First-principles data

Calculations on diffusion of interstitial Ti in silicon (Si) (path: the lowest for long-range travel, charge +1) with DFT-r2SCAN yield a migration barrier of 1.94 eV.
With RPBE on r2SCAN geometries, we obtain for diffusion of interstitial W in cubic niobium carbide (NbC) (Fm3̄m) (remark: not checked against measurements; the ideal crystal is unstable in this method) a 3D migration barrier of 0.38 eV and a solution energy at the highest saddle point, relative to bulk W of 10.26 eV.